{"compound": "D022 Al3Hf", "system": "D022 structure", "method": "r2SCAN+SOC", "remark": "not checked against measurements", "(ħω_p,a)² [eV²]": 26.1, "(ħω_p,c)² [eV²]": 22.2}
{"compound": "body-centered cubic molybdenum", "method": "r2SCAN", "remark": "not checked against measurements", "squared intraband plasma frequency in energy units, ħ²ω_p² [eV²]": 75.1}
{"compound": "Cu3Au-type Mg3In", "method": "RPBE", "remark": "not checked against measurements", "squared intraband plasma frequency in energy units, ħ²ω_p² [eV²]": 63.3}
{"compound": "S-phase Al2CuMg", "method": "RPBE", "remark": "not checked against measurements", "(ħω_p,a)² [eV²]": 45.3, "square of the intraband plasma energy along the b axis [eV²]": 29.5, "(ħω_p,c)² [eV²]": 47.4}